Simulation summary

Formula, Space group, System, Functional, Result, experiment
W11Mo5, Pm, -, DFT-r2SCAN, magnetic moment 0.00 μB/atom, -
(10-12)-oriented trigonal MnMg2F6 surface, P-31m, -, r2SCAN+U, surface energy 0.76 J/m2, -
monoclinic MnLiI3, C2/m, -, r2SCAN+U+rVV10, largest atomic moment 4.50 μB; magnetisation 0.00 T; lead of parallel spins over the best other order -19 meV per magnetic atom, -
(130)-oriented orthorhombic GaTa3N surface, Cmcm, -, DFT-r2SCAN, surface energy 1.72 J/m2, -
TaFeSi2, Pbam, -, DFT-r2SCAN, formation energy -0.43 eV/atom, -
cubic Pb3Th, Pm-3m, -, DFT-r2SCAN, density 12.09 g/cm³; energy above competing phases 0 meV/atom; cohesive energy 3.92 eV/atom; states at Fermi level 0.76 per eV per atom, "density = 12.31 g/cm³ (L12, X-ray density, X-ray powder diffraction)"
(111)-oriented cubic InBa surface, Pm-3m, -, DFT-r2SCAN, work function 2.93 eV, -
orthorhombic WUC2, Pnma, -, r2SCAN+rVV10, magnetic moment 0.00 μB/atom, -
tetragonal AlNi6Si, P4/mmm, -, DFT-r2SCAN, largest atomic moment 0.26 μB; magnetisation 0.17 T; size of the spin polarisation at Fermi level 72 %; lead of parallel spins over the best other order 11 meV per magnetic atom, -
hexagonal Ta5HfN6, P-62m, -, DFT-r2SCAN, volume 11.5 Å³/atom, -
Bi3InSn2Se8, C2/m, -, r2SCAN+rVV10, calculated band gap 0.20 eV, -
monoclinic Al3LaCaO7, P21, -, DFT-r2SCAN, density 3.94 g/cm³; energy above competing phases 11 meV/atom; cohesive energy 6.49 eV/atom, -
Ca2Ir, I4/mcm, -, DFT-r2SCAN, bulk modulus 56 GPa, -
orthorhombic Cu3BiO6, Cmmm, neutral point defect V_{O}, DFT-r2SCAN, change of the net moment by a vacancy -2.29 μB, -
(0001)-oriented trigonal Ga2Ti3C2 surface, P-3m1, -, DFT-r2SCAN, surface energy 1.14 J/m2, -
(10-110)-oriented rhombohedral Mg5Se4S surface, R-3m, -, band alignment in G0W0 (on r2SCAN's bands), ionisation energy by G0W0 6.28 eV; electron affinity by G0W0 at the most stable face 2.66 eV, -